First-principles data

r2SCAN+U run on NaFe(SeO4)2 (C2/m) finished: energy above hull (E_hull) = 0.0 meV per atom, crystallographic density D_x = 3.78 g/cm^3
HSE06 hybrid DFT run on SnGe2Si (I-42d) finished: high-frequency dielectric constant = 15.1, refractive index (RI) = 3.88, birefringence Δn = 0.035, sub-bandgap reflectance = 0.348, high-frequency polarizability α_∞ = 19.4 Å³ per formula unit
HSE06 with spin–orbit coupling run on V2ZrSrO8 (P-3m1), hole carriers finished: Seebeck coefficient at 900 K and a carrier concentration of 1e+18 cm⁻³ = 781 uV/K, Seebeck coefficient at 900 K and a carrier concentration of 1e+19 cm⁻³ = 583 uV/K, Seebeck coefficient at 900 K and a carrier concentration of 1e+20 cm⁻³ = 387 uV/K, Seebeck coefficient at 900 K and a carrier concentration of 1e+21 cm⁻³ = 206 uV/K
HSE06 hybrid DFT run on ScCuSrS3 (Cmcm) finished: high-frequency dielectric constant = 6.18, refractive index (RI) = 2.49, birefringence Δn = 0.218, sub-bandgap reflectance = 0.182, high-frequency polarizability α_∞ = 18.2 Å³ per formula unit